Task: estimate the r²SCAN+rVV10//rev-vdW-DF2 result for the reaction Ru(CH2CHCH2)2(cod)(g) → Ru(s) + 17/2 C(s) + 11/2 CH4(g) (cod: 1,5-cyclooctadiene) (remark: this method missed its lab check, putting depositions too far uphill).
Answer: electronic reaction energy -6.38 eV, reaction free energy with each gas at 1 bar (200 °C) -9.77 eV, reaction free energy with each gas at 1 bar (300 °C) -10.40 eV and reaction free energy with each gas at 1 bar (400 °C) -11.01 eV

Task: estimate the r²SCAN+rVV10//rev-vdW-DF2 result for the reaction Ni(Me-amd)2(g) + 2 SiH3N(CH3)2(g) → NiSi2(s) + 2 CH3NC(CH3)NCH2(g) + 2 CH3NCH2(g) + 5 H2(g) (Me-amd: N,N'-dimethylacetamidinate) (remark: this method missed its lab check, putting depositions too far uphill).
Answer: electronic reaction energy 3.98 eV, reaction free energy with each gas at 1 bar (200 °C) -0.47 eV, reaction free energy with each gas at 1 bar (300 °C) -1.23 eV and reaction free energy with each gas at 1 bar (400 °C) -2.01 eV

Task: estimate the r²SCAN+rVV10//rev-vdW-DF2 result for the reaction 21/10 [AlCl3]2(g) + TiI4(g) + 7/2 H2(g) → TiAl(s) + 14/5 AlCl2I(g) + 2/5 AlI3(g) + 7 HCl(g) (remark: this method missed its lab check, putting depositions too far uphill).
Answer: electronic reaction energy 10.40 eV, reaction free energy with each gas at 1 bar (200 °C) 7.52 eV, reaction free energy with each gas at 1 bar (300 °C) 6.94 eV and reaction free energy with each gas at 1 bar (400 °C) 6.37 eV

Q: What does optB88-vdW//rev-vdW-DF2 give for the reaction Nb(CH3)3Cl2(g) + 3 SiH3CH3(g) → NbSi2(s) + SiCl2(g) + 3/2 H2(g) + 6 CH4(g) (remark: this method missed its lab check, putting depositions too far uphill)?
A: The electronic reaction energy is -3.60 eV, the reaction free energy with each gas at 1 bar (200 °C) is -5.51 eV, the reaction free energy with each gas at 1 bar (300 °C) is -5.95 eV and the reaction free energy with each gas at 1 bar (400 °C) is -6.38 eV.